Within r²SCAN on HSE06 geometries, a defect pair of germanium at the aluminum position and zinc at the aluminum position in sapphire (Al2O3) (charge +1, spin 1/2, about C1 symmetry, nucleus: Zn with 6 O at 1.92 to 2.18 Å, part of the defect, 2.08 Å from the atom with the most spin) is found to have a quadrupole coupling eQVzz/h of ⁶⁷Zn of -32.2 MHz and a net spin on the atom (in its Voronoi cell) of 0.142 electrons. the second transition state in the aqueous oxidation of the Si-H bond of SiH(SiH3)F-H (a cluster model of silicon) by H2O2 (3 further explicit waters, etchant at 1 mol/L, multistep oxidation; at this point: H-O forms, Si-H breaks, O-O breaks and H transfer) was studied in B3LYP-D4/C-PCM, where its Si-H distance (bond to the leaving group) equals 1.603 Å and its magnitude of the imaginary frequency equals 650 cm-1. Within HISS, aluminum at the titanium position in antiferrodistortive SrTiO3 (spin-polarized, total moment 1 μB at charge state 0 and 0 μB at charge state -1) (remark: one charge is never the lowest (negative U); depends on the cell's size; may include a distortion of the host itself; from an extrapolated curve; such values missed their lab check) is found to have a relaxation energy (charge 0, from the geometry of charge -1) of 1.29 eV and a Huang Rhys factor (charge 0, from the geometry of charge -1) of 28. Within RPBE//r²SCAN+rVV10, the ligand transfer F* + AlCl(CH3)2 → CH3* + AlFCl(CH3), which hands CH3 to a top Al atom (originally bonded to 5 F) on (11-20) face of alpha-AlF3 (1.39 nm² supercell) (remark: not checked against measurements) is found to have an adsorption energy before reaction (negative if bound) of -0.94 eV, a reaction energy (from the separated reactants to the separated products) of -0.05 eV, a reaction energy (from the separated reactants to the adsorbed products, before desorption) of -1.02 eV and a desorption energy of the gaseous product of 0.97 eV. Within r2SCAN meta-GGA, MgZnO2 in space group Pmc2₁ doped to 2.6×10²¹ cm⁻³ with Si on the Mg sublattice (12.5% of sites) (long-range-ordered alloy, regularly spaced neutral dopants, constrained to the pristine r2SCAN cell, no SO coupling) (remark: not checked against measurements) is found to have a shift of the valence band edge on doping (aligned at the host's cores) of -0.187 eV, a spectral weight kept by the valence band edge of 80 %, a share of the valence band edge on Si of 0.2 %, a shift of the conduction band edge on doping (aligned at the host's cores) of -0.360 eV, a spectral weight kept by the conduction band edge of 94 % and a share of the conduction band edge on Si of 2.2 %. the reactant-side complex (gas-phase protolysis, HfCl2F2 + HF → HfClF3 + HCl) (2S+1 = 1) was studied in r²SCAN-D4//ωB97X-D3(BJ) (remark: not checked against measurements), where its enthalpy at 298 K relative to the separated reactants equals -38.4 kJ/mol. the aqueous cleavage of the Ti-O bond of Ti(OH)F2-OTi(OH)3 (a cluster model of TiO2) by F⁻ (3 further explicit waters, etchant at 1 mol/L, a path on which the metal first binds the new group) was studied in ωB97M-V/C-PCM//B3LYP-D4 (remark: this method missed its lab check; the change with temperature is unreliable; the metal has fewer neighbors than in many solids, so may react far more easily than its film; the metal may hold too few waters; ωB97M-V's barriers on metals are below measured ones; forms with a further bridge, which can be much lower, were left out), where its log10 of the Eyring rate per bond in s⁻¹ (80 °C, 1 mol/L of etchant) equals 4.8. Within DD-PBE0 on HSE06 geometries, a defect pair of gallium at the aluminum position and the aluminum vacancy in wurtzite AlN (P63mc) (charge -1, spin 1, about C1 symmetry, nucleus: N with 2 Al at 1.86 Å and 1 Ga at 1.92 Å, 3.53 Å from the atom with the most spin) is found to have an isotropic ¹⁴N hyperfine coupling a of 16.4 MHz, an axial ¹⁴N hyperfine coupling b (A∥ = a + 2b) of 18.3 MHz, a quadrupole coupling eQVzz/h of ¹⁴N of 4.89 MHz and a net spin on the atom (in its Voronoi cell) of 0.802 electrons. Within r²SCAN+rVV10, the etch step (*O)SiF3 + HF(g) → *OH + SiF4(g) (HF breaking the last Si-O back bond; once the site has reacted with 3 HF) on clean α-quartz SiO2(0001) with siloxane-bridge termination (cell area 1.44 nm²) is found to have a length of the new O-H bond in the product of 0.97 Å. Gold at the indium position in bixbyite In2O3 (Ia-3) (charge +1, spin 1/2, on the In site with 6 O at a mean 2.18 Å, about Ci symmetry, nucleus: In with 6 O at 2.11 to 2.23 Å, 3.84 Å from the atom with the most spin, mean of 2 alike) was studied in DD-PBE0 on HSE06 geometries (remark: this charge is never the stable one; the isotropic part lacks core polarization), where its isotropic ¹¹⁵In hyperfine coupling a equals -5.02 MHz and its axial ¹¹⁵In hyperfine coupling b (A∥ = a + 2b) equals 0.57 MHz. Within r2SCAN meta-GGA, vacant O site near the boundary between non-crystalline ZrO2 and non-crystalline Al2O3 (0.6 Å into the amorphous ZrO2 from interface 1, total charge 0, reaction: the O vacancy + H2 → 2 H on its cations) (remark: one path at one site in one model; the H2 is bound to the site; an end point may not be fully relaxed; the start is hardly a minimum; the climb out of an intermediate well exceeds this barrier; more than one step, with one saddle converged; not checked against measurements) is found to have a forward barrier of 0.01 eV. Within LDA on r²SCAN+rVV10 geometries, an MFM capacitor at V = 0 (film: Pca21 Hf0.5Zr0.5O2 (001), both electrodes: W (110)) (N = 8 cation planes, ordered solid solution, bcc W coherently strained to the film, abrupt single-domain slab, P measured from cubic Fm-3m fluorite, one monolayer of Mo in place of the top electrode's first plane, polarized away from the top interface) (remark: the same calculation in HSE06 missed its lab check) is found to have an electron barrier (interface that the polarization points away from) of 1.31 eV, an electron barrier (interface that the polarization points toward) of 1.69 eV, a hole barrier (interface that the polarization points away from) of 2.68 eV and a hole barrier (interface that the polarization points toward) of 2.31 eV. wurtzite Al0.67Sc0.33N(0001) grown on Mo(110) and capped with W(110), under short-circuit conditions (8 cation planes thick, ordered alloy with zigzag chains of the rarer cation, bcc Mo and bcc W strained to fit the film, abrupt single-domain model, polarized toward the top interface, planes counted from the interface that the polarization points away from) was studied in r²SCAN+rVV10 (remark: not checked against measurements), where its mean cation Bader charge in cation plane 1 equals 2.18 e, its mean cation Bader charge in cation plane 2 equals 2.23 e, its mean cation Bader charge in cation plane 3 equals 2.23 e, its mean cation Bader charge in cation plane 4 equals 2.22 e, its mean cation Bader charge in cation plane 5 equals 2.22 e and its mean cation Bader charge in cation plane 6 equals 2.22 e. the gas-phase dissociation LaEt2(NH2) → LaEt2 + NH2 was studied in r²SCAN-D4//ωB97X-D3(BJ) (remark: not checked against measurements), where its bond dissociation energy at 0 K equals 3.86 eV. Within HISS, gold at the gallium position in monoclinic Ga2O3 (at the Ga site with 6 O neighbors (average distance 2.00 Å), spin moment 0 μB in the +2 charge state and 1 μB in the +1 charge state) is found to have a mass-weighted displacement ΔQ between the charge states (+2/+1) of 2.21 amu^½ Å and a largest displacement of an atom between the charge states (+2/+1) of 0.24 Å. Within HSE06 hybrid DFT, a defect pair of barium at the hafnium position and titanium at the hafnium position in monoclinic HfO2 (charge -3, spin 1/2, about C1 symmetry, nucleus: Hf with 7 O at 2.03 to 2.26 Å, 3.34 Å from the atom with the most spin) (remark: hardly checked against measurements for such a metal; the isotropic part lacks core polarization) is found to have an isotropic ¹⁷⁷Hf hyperfine coupling a of 7.55 MHz and an axial ¹⁷⁷Hf hyperfine coupling b (A∥ = a + 2b) of 0.30 MHz.